Simulation summary

Compound & Symmetry & Theory & Remark & Energy of mixing from ScPt2Zn and ScPt2Cd in the I4/mmm structure [meV/atom] \\
\hline
Sc2Pt4ZnCd & Cmmm & WC & doubtful: it includes the strain energy of another functional's geometry & 8.199 \\